Crystal, Symmetry, Functional, Result
Ce5Gd2O13, "R3m, rhombohedral", DFT (r2SCAN), hole effective mass in the ab plane 14 m_0
C12H9CdN3O4, "P-1, triclinic", r2SCAN+rVV10, shear modulus of elasticity 5.6 GPa; Young's modulus (Y) 15.2 GPa; Poisson coefficient 0.36; crystal density 2.18 g cm⁻³; B 17.8 GPa; elastic anisotropy index Aᵁ 3.7